compound, symmetry, method, Debye temperature from elastic wave velocities [K]
K2TlPO4, Imm2, DFT (PBEsol), 239.9
Nb2PdC, R-3m, DFT (PBEsol), 410.1
TaZnAl2, I-4m2, DFT (PBEsol), 438.6
NaAgLiSb, P6_3mc, PET-OMat-S (machine-learned potential), 188.4
Bi2InTe4Cl, C2/m, r2SCAN meta-GGA, 139.0
SrZn2AlSi, Imm2, HSE06 hybrid DFT, 402.9
MgPt2In, P4/mmm, HSE06 hybrid DFT, 289.9
Sr2HfZrP4, P2/m, DFT (PBEsol), 369.3
Ru7Ir, Cmm2, DFT (PBEsol), 549.0
Ag2TaPO6, P-1, SevenNet-l3i5 (machine-learned potential), 258.3
Sc3InGaN5, R3m, DFT (PBEsol), 648.4
Lu2C3N6, C2/m, DFT (PBEsol), 427.1
BaAu2Ni, R-3m, DFT (PBEsol), 185.8
Au2PdSn, I-4m2, DFT (PBEsol), 148.4
Rh2CuZn3, Cmmm, DFT (PBEsol), 379.4
MgHgZn2Se4, I-42m, DFT (PBEsol), 216.8